First-principles data

| compound | space group | system | functional | remark | highest filled level above the bulk valence band (with a bulk gap of 1.36 eV) [eV] | lowest empty level above the bulk valence band (with a bulk gap of 1.36 eV) [eV] |
|---|---|---|---|---|---|---|
| AsGa | F-43m | perfect 0° (screw) dislocation, Burgers vector 1/2⟨110⟩, line along ⟨110⟩, core structure: glide set, reconstructed with a double period, dipole array with cores 20 Å apart | HSE06 on r2SCAN geometries | this method missed its lab check | 0.16 | 1.16 |